Computed values

DFT-r2SCAN predicts that Cs2 I6 Th1 (Fm-3m, cubic) has an atomic volume of 50.0 Å³ per atom.

DFT-r2SCAN gives a neutral Sn vacancy (site 1 of 2) in Pd15AgSn4 (P4/mmm) (40-atom cell) an average DOS within approximately ±0.4 eV of the Fermi level of 0.652 states/eV per atom.

optPBE-vdW gives a (001) slab of Au1 Ca6 Pt5 (Immm, orthorhombic) (22.0-Å-thick slab) an average DOS within approximately ±0.2 eV of the Fermi level of 0.201 states/eV per atom.

r²SCAN+D3(BJ) gives Hf substituting for Sc in ScZr4In (C2/m) (1 in 6) a ΔE_sub of 0.40 eV.

vdW-DF-C09 gives the (110) surface of AuSnBi (F-43m) (9.7 Å film) (remark: doubtful) an average DOS within approximately ±0.2 eV of the Fermi level of 0.565 states/eV per atom.

r²SCAN+rVV10 predicts that Ta_W (site 2 of 3) in Se2 Te4 W3 (P3m1, trigonal) (site fraction 1/12) (remark: doubtful) has a net spin magnetization integrated over the cell of 0.292 μ_B and a highest spin moment of any atom of 0.051 μ_B.

DFT-HSE06 predicts that Ag1 S2 Y1 (P3m1, trigonal) has a calculated maximum gap around the Fermi energy of 3.152 eV and a calculated electronic gap between occupied and empty levels of 3.152 eV.

r²SCAN+rVV10 gives a sheet of YI3 (R-3) (2 layers) a VBM depth below vacuum of 6.88 eV.

DFT-r2SCAN gives Al3 Mg2 Rh1 (P63/mmc, hexagonal) a lattice parameter along the a axis of 5.246 angstrom, a cell parameter along the c axis of 8.398 angstrom, a calculated density of 3.858 g/cc, a mean NN distance of 2.718 angstrom and a shortest interatomic distance d_min of 2.580 angstrom.

PBEsol+DMFT predicts that V4 W5 (I4/mmm, tetragonal) has a highest long-lived on-site d-electron moment in the paramagnetic (PM) phase of 0.154 μ_B, a largest instantaneous d-electron local moment of 1.808 μ_B and a quasiparticle mass enhancement of 1.128.

HISS gives PbGeSn2Se3Te (Amm2) (remark: doubtful: it includes the strain energy of another functional's geometry) an alloy formation enthalpy from the Amm2 parent compounds Pb2Sn2Se3Te and Ge2Sn2Se3Te of -6.487 meV atom⁻¹.

r²SCAN+SOC gives the (100) surface of YPdAuAg (I-4m2) (6.2 Å film) an average DOS within approximately ±0.2 eV of the Fermi level of 0.710 states/eV per atom.

mBEEF predicts that Bi_Nb (4-fold site) in pentaniobium trisilicide (Fmmm, orthorhombic) (site fraction 1/20) has an average DOS within approximately ±0.4 eV of the Fermi level of 0.477 states/eV per atom.

DFT-r2SCAN predicts that Cu_Mn in Ir3 Mn1 (P-6m2, hexagonal) (site fraction 1/9) has a lattice parameter along the a axis of 2.695 angstrom, a cell parameter along the c axis of 8.524 angstrom, an average bond length at the dopant site (12 nearest neighbors) of 2.648 angstrom and a volume change per atom of 0.331 %.

DFT-r2SCAN gives B3 magnesium selenide an atomic volume of 26.2 Å³ per atom.

DFT-r2SCAN gives Mn_Pd (site 2 of 3) in Au2 Cu3 Pd3 (Pmmm, orthorhombic) (site fraction 1/12) a ΔE_sub of -0.33 eV.

PET-OMat-S (machine-learned potential) predicts that Co3 Nb4 Ni5 (Amm2, orthorhombic) has an atomic volume of 12.9 Å³ per atom.

DFT-r2SCAN gives a (11-20) slab of B1 In1 P2 (R3m, rhombohedral) (5.4-Å-thick slab) an E_vac − E_F of 4.83 eV.

DFT-HSE06 gives a (010) slab of Al1 Ca2 Ga3 (Cm, monoclinic) (4.5-Å-thick slab) a calculated band gap of 0.00 eV.

HISS gives a sheet of In2PbF4 a CBM depth below vacuum of 2.32 eV.

DFT-PBEsol predicts that a (110) slab of Co3 Fe5 Ni1 Pt1 (P4mm, tetragonal) (3.8-Å-thick slab) has an average DOS within approximately ±0.2 eV of the Fermi level of 0.785 states/eV per atom, a spin polarization around the Fermi energy of -57.07 % and a highest spin moment of any atom of 3.022 μ_B.

DFT-r2SCAN predicts that a (110) slab of Al5 Ir4 Nb1 (P4/mmm, tetragonal) (8.4-Å-thick slab) has an E_surf of 2.12 J m⁻².

DFT-PBEsol gives Hf2Nb2C3 (C2/m) an average DOS within approximately ±0.2 eV of the Fermi level of 0.302 states/eV per atom, a Voigt–Reuss–Hill shear modulus of 146.1 GPa, an E_VRH of 359.0 GPa, an isotropic Poisson ratio (VRH) of 0.229, a polycrystalline longitudinal sound velocity of 6.306 km s⁻¹ and a polycrystalline shear wave velocity of 3.740 km s⁻¹.

DFT-r2SCAN predicts that a (100)-cut slab of Al1 Au2 Ca1 Ga1 (t ≈ 8 Å, outermost Al atoms replaced with In) has an average DOS within approximately ±0.2 eV of the Fermi level of 0.512 states/eV per atom.